r²SCAN gives a slab model of the (100) surface of SrPtAuSn2 (about 9 Å thick, orientation given in the ordered crystal's axes, with indium in place of the outermost tin) an electron work function of 3.82 eV.
LDA gives Zr2PtS6 in P-3m1 a calculated largest energy gap near the Fermi level of 0.491 eV and a calculated HOMO-LUMO gap of 0.491 eV.
GGA-PBEsol gives a Bi dopant on a Nb site (Bi_{Nb}) in wolframite-type ScNbO4 in #13 (1/4 substitution) a substitutional energy of 6.92 eV.
HSE gives a neutral Sc vacancy in Sc3SiC in Pm-3m (40-atom cell) a N(E) within ~0.4 eV of EF of 0.300 states/eV per atom.